Computed values

We ran r2SCAN meta-GGA on a (100) slab of Ni2GeSi (~9 Å thick, outermost Ge replaced by Pt) and found that its calculated band gap is 0.0 eV.
When Ti3W (space group Fm-3m) is calculated with vdW-DF-cx (remark: doubtful: it includes the strain energy of another functional's geometry), the formation energy from the elements is 0.0 eV per atom.